VLaTe4 (P2/m)
functional: HSE06
net magnetic moment μ: 0.3 μ_B/atom

VAlO2Se2 (P-6m2)
functional: LDA
net magnetic moment μ: 0.1 μ_B/atom

LiFeP2O7 (P21)
functional: PBEsol
net magnetic moment μ: 0.5 μ_B/atom

MnNiAl (P63/mmc), +2% uniaxial strain along [1-100]
functional: LDA
net magnetic moment μ: 1.1 μ_B/atom

Ni3CdCs4F12 (R-3m), +2.4% (0001) biaxial strain
functional: PBEsol
net magnetic moment μ: 0.3 μ_B/atom

CuPF4 (Cmmm), under 12 GPa pressure
functional: PBE+D4
net magnetic moment μ: 0.0 μ_B/atom

Co7Mo3W3 (R3m)
functional: LAK
net magnetic moment μ: 1.0 μ_B/atom

PtCoB (Ima2)
functional: PBEsol
net magnetic moment μ: 0.2 μ_B/atom

RhCo11 (Pmm2), at 5 GPa
functional: LDA
net magnetic moment μ: 1.4 μ_B/atom

MnNiLa2S6 (Fm-3m)
functional: PBE
net magnetic moment μ: 0.3 μ_B/atom

D03 GaFe3
functional: PBE
net magnetic moment μ: 1.5 μ_B/atom

CrNaK3Cl6 (R-3m), under 4 GPa pressure
functional: LDA
net magnetic moment μ: 0.4 μ_B/atom

Mn2IrNi (C2/m)
functional: PBEsol
net magnetic moment μ: 0.0 μ_B/atom

MnCoAgSn (F-43m), -0.8% uniaxial strain along [111]
functional: PBEsol
net magnetic moment μ: 1.1 μ_B/atom

Co2Mo (Fd-3m), +2.4% (001) biaxial strain
functional: PBE
net magnetic moment μ: 0.6 μ_B/atom

ordered ReS1.5Se0.5 (R3m), in the W2S3Se lattice
functional: LDA
net magnetic moment μ: 0.0 μ_B/atom

MnFePtCo (P4mm)
functional: PBE
net magnetic moment μ: 2.2 μ_B/atom

Co2SrO3 (Cmmm), +1.6% (010) biaxial strain
functional: PBE
net magnetic moment μ: 0.6 μ_B/atom

rhombohedral bismuth iron oxide (R3c)
functional: PBEsol+U
net magnetic moment μ: 0.0 μ_B/atom
measured: BiFeO3 (perovskite): saturation moment per atom = 0.01 μB (in a saturating field, 5 K, weak ferromagnetism of canted antiferromagnet, epitaxial film, SQUID magnetometry)

NiFe3B2 (Fmm2), +2% (001) biaxial strain
functional: PBEsol
net magnetic moment μ: 0.9 μ_B/atom

Al8Mn4Gd (I4/mmm)
functional: PBE+U
net magnetic moment μ: 0.0 μ_B/atom

PrH3O3 (P63/m)
functional: LAK
net magnetic moment μ: 0.3 μ_B/atom

CoCdF4 (I41/a)
functional: PBE+U
net magnetic moment μ: 0.0 μ_B/atom

FeNbO2Se2 (P2/m), spins ferromagnetic
functional: HSE06
net magnetic moment μ: 0.8 μ_B/atom